Computed values

TaCo6Ti5 (space group Cmmm), at 5 GPa
functional: GGA-PBEsol
density of states within about 0.4 eV of the Fermi level: 1.232 states/eV per atom
spin polarisation near the Fermi level: 3.85 %
largest spin moment on one atom: 0.577 μB

MnAs2O6 (space group P-31m), spins parallel
functional: AM05+U
largest spin moment on one atom: 4.669 μB